compound; symmetry; case; method; remark; result
Hf2Ta2SSe7; P3m1; Nb substituting for Ta (next to 3 S and 3 Se), 1 in 6; MS0; -; density of states within about 0.4 eV of the Fermi energy 0.346 states/eV per atom
cubic TaFe4In; No. 216; neutral Ta_Fe, 24-atom cell; rMS-RPBEl; -; "density of states within about 0.4 eV of the Fermi energy 0.629 states/eV per atom; spin polarization around the Fermi energy -2.53 %; net magnetic moment of the simulation cell (spin only) 24.57 Bohr magnetons; largest single-site spin moment (m_max) 2.043 Bohr magnetons"
monoclinic ordered VW0.5Mo0.5Si4; No. 10; Hf_V (site 2 of 2), 1 in 4; TM; -; density of states within about 0.4 eV of the Fermi energy 0.300 states/eV per atom
MgYAgCu; F-43m; -; HSE03; -; density of states within about 0.4 eV of the Fermi energy 0.608 states/eV per atom
Hf7C2N5; I4/mmm; Mo substituting for Hf (site 3 of 4), 7.14% Mo; PBEsol; -; density of states within about 0.4 eV of the Fermi energy 0.287 states/eV per atom
tetragonal Ca2Pt2Pd2P3; No. 119; -; PBEsol; doubtful: it relaxed to a cell whose proportions differ from the given one's by over 8%; density of states within about 0.4 eV of the Fermi energy 0.381 states/eV per atom
trigonal Ru10CuRh5Pt4; No. 156; far pair; HSE06; -; density of states within about 0.4 eV of the Fermi energy 0.850 states/eV per atom
hexagonal Ti2Cu3Si; No. 194; -; HSE06; -; "density of states within about 0.4 eV of the Fermi energy 0.359 states/eV per atom; spin polarization around the Fermi energy 4.67 %; largest single-site spin moment (m_max) 1.186 Bohr magnetons"
Sr2Zn4AlSn3; C222; Ga substituting for Zn (site 2 of 3), 1 in 12; PBEsol; -; density of states within about 0.4 eV of the Fermi energy 0.247 states/eV per atom
Sr7Au3; P63mc; Ba substituting for Sr (site 1 of 3), 7.14% Ba; rev-vdW-DF2; -; density of states within about 0.4 eV of the Fermi energy 0.759 states/eV per atom
hexagonal Y2Co3Ge; No. 194; -; HSE06; -; density of states within about 0.4 eV of the Fermi energy 0.610 states/eV per atom
mitrofanovite Pt3Te4; -; Ir_Pt (next to 3 Pt and 3 Te), 16.7% Ir; PBEsol; -; density of states within about 0.4 eV of the Fermi energy 0.392 states/eV per atom
rhombohedral TaMoS4; No. 160; Fe_Ta, 1 in 4; optB86b-vdW; -; density of states within about 0.4 eV of the Fermi energy 0.179 states/eV per atom
hexagonal WB4; No. 194; neutral H_i, 40-atom cell; r2SCAN; -; density of states within about 0.4 eV of the Fermi energy 0.089 states/eV per atom
keithconnite (Pd20Te7); -; -; SCAN+rVV10; -; density of states within about 0.4 eV of the Fermi energy 0.418 states/eV per atom
ScCrO4; I41/amd; -; HSE12; -; "density of states within about 0.4 eV of the Fermi energy 0.000 states/eV per atom; largest single-site spin moment (m_max) 0.860 Bohr magnetons"